Calculations on the $\mathrm{In_{Sn}}$ defect in HfSn$_{3}$S$_{8}$ [R$\bar{3}$m] (site fraction 1/6) with MACE-MPA-0 (machine-learned potential) yield a substitution energy of 0.46 eV. With DFT-PBEsol, we obtain for the neutral $\mathrm{Ga_{Al}}$ defect in InGaAlSb$_{3}$ [P3m1] (periodic cell with 24 atoms) a mean outward shift of the defect site's first shell of neighbours of -0.011 Å and a largest shift of a host atom of 0.013 Å. With DFT-PBEsol, we obtain for the $\mathrm{Si_{B}}$ defect in CuBS$_{2}$ [I$\bar{4}$2d] (with 12.5% silicon and +0.5% equibiaxial strain parallel to (001) in the ordered crystal's frame) a lattice constant a of 4.963 Å, a lattice constant c of 9.182 Å, a mean distance from the doped site to its 4 nearest neighbours of 2.155 Å and a change in volume per atom of 1.976 %. With DFT-PBEsol, we obtain for AuCuAl2 [P21/m] a lattice constant a of 6.205 Å, a lattice constant b of 3.145 Å and a lattice constant c of 6.312 Å.